Task: estimate the GGA-PBEsol result for the Pb5SSe2Te2(100) surface in Imm2 (film 8.8 angstroms in thickness).
Answer: conduction band minimum below the vacuum level 3.91 eV

Task: estimate the r²SCAN+D3(BJ) result for a sheet of Mo2Se3Te in C2/m (2 layers).
Answer: conduction band minimum below the vacuum level 3.73 eV

Q: What does r²SCAN+SOC give for the IrPZr(100) surface in Pnma (film 6.5 angstroms in thickness)?
A: The conduction band minimum below the vacuum level is 4.52 eV.

Task: estimate the HSE06 result for the Cu2S3SeSiZn(010) surface in Cm (film 3.7 angstroms in thickness).
Answer: conduction band minimum below the vacuum level 3.13 eV

Task: estimate the r²SCAN result for the (010) surface of SrAuSbTe3 in P21/m (11.0 Å film).
Answer: conduction band minimum below the vacuum level 3.84 eV

Q: What does GGA-PBEsol give for the Br4K2Sn(100) surface in C2/m (film 12.4 angstroms in thickness)?
A: The conduction band minimum below the vacuum level is 3.43 eV.

Task: estimate the HSE06 result for the (010) surface of MgCdSSe in Pmc21 (14.4 Å film).
Answer: conduction band minimum below the vacuum level 3.96 eV

Task: estimate the HSE06 result for the Ge2Sn(110) surface in Imma (film thickness: 8.0 Å, termination: H).
Answer: conduction band minimum below the vacuum level 3.14 eV

Q: What does LDA give for the (11-20) surface of TlCdAsBr6 in P312 (3.5 Å film)?
A: The conduction band minimum below the vacuum level is 4.52 eV.

Task: estimate the GGA-PBEsol result for the BiGaO3(001) surface in Pcca (film 5.0 angstroms in thickness).
Answer: conduction band minimum below the vacuum level 2.85 eV

Task: estimate the r²SCAN result for the (010) surface of InGaPAs in Pmm2 (10.2 Å film).
Answer: conduction band minimum below the vacuum level 4.15 eV

Q: What does LDA give for an isolated sheet of InSbSe5Sn2 in Cmc2_1 (2-layer stack)?
A: The conduction band minimum below the vacuum level is 3.93 eV.

Q: What does r²SCAN+D3(BJ) give for an isolated sheet of ErISe in Pmmn (thickness 1 layer) (remark: not the ground state)?
A: The conduction band minimum below the vacuum level is 5.51 eV.

Q: What does r²SCAN+SOC give for the (0001) facet of YF3 (yttrium fluoride) in P-3c1 (film 10.4 angstroms in thickness)?
A: The conduction band minimum below the vacuum level is 1.08 eV.

Task: estimate the HISS result for an isolated sheet of Hf2S8SnTi in C2/m (thickness 1 layer).
Answer: conduction band minimum below the vacuum level 5.60 eV

Q: What does r²SCAN+D3(BJ) give for an isolated sheet of BiFS in P3m1 (2-layer stack) (remark: doubtful)?
A: The conduction band minimum below the vacuum level is 5.96 eV.